## Ga2Ti2Mg (P4/mbm)
r²SCAN results
nearest neighbours (Ga–Ga): 2.45 Å
nearest neighbours (Ti–Ga): 2.63 Å
nearest neighbours (Mg–Ga): 2.75 Å